GGA-PBEsol predicts that V4Co4N (Imm2) (-3% uniaxial strain along [010]) has an average volume per atom of 10.7 Å³/atom.
PET-OMAD-S+D3(BJ) (machine-learned potential) gives InCu2ScO4 (#164) (-1% biaxial strain in the (0001) plane) an average volume per atom of 12.6 Å³/atom.
PET-OMat-S (machine-learned potential) gives TiWHf2O8 (#6) an average volume per atom of 12.1 Å³/atom.
r²SCAN predicts that ordered Sn0.5Ge0.5 (#186) has an average volume per atom of 28.8 Å³/atom.
SCAN predicts that LaTeCl (#129) (-2.4% uniaxial strain along [110]) has an average volume per atom of 28.3 Å³/atom.
rev-vdW-DF2 gives Ge3C5 (#8) (at 3 GPa) an average volume per atom of 12.1 Å³/atom.
PET-MAD-S 1.6 (machine-learned potential) predicts that Au3CsO2 (#164) (-0.75% biaxial strain in the (10-10) plane) (remark: doubtful: it relaxed to a cell whose proportions differ from the given one's by over 8%) has an average volume per atom of 25.0 Å³/atom.
SevenNet-l3i5 (machine-learned potential) gives Hf3SrBa2O9 (#123) an average volume per atom of 14.6 Å³/atom.